GaN, manganese replacing gallium next to a gallium monovacancy, charge +2, spin 5/2, about Cs symmetry, nucleus: Ga with 4 N at 1.92 to 2.00 Å, 3.17 Å from the atom with the most spin, mean of 2 alike by DD-PBE0 on HSE06 geometries (remark: a state with opposed spins is lower; the ground state is unsure; the isotropic part lacks core polarization) → Fermi contact term for ⁶⁹Ga 12.9 MHz, anisotropic part (A∥ − a_iso)/2 of the ⁶⁹Ga hyperfine interaction 0.85 MHz
monoclinic Ga2O3, zinc replacing gallium next to an interstitial hydrogen atom, charge +1, spin 1/2, on the Ga site with 4 O at a mean 1.84 Å, about C1 symmetry, nucleus: Ga with 4 O at 1.81 to 1.86 Å, 3.3 Å from the atom with the most spin by r2SCAN on HSE06 geometries (remark: the isotropic part lacks core polarization; in a test radical the isotropic part was over 25% off the all-electron value) → Fermi contact term for ⁶⁹Ga -33.3 MHz, anisotropic part (A∥ − a_iso)/2 of the ⁶⁹Ga hyperfine interaction 0.67 MHz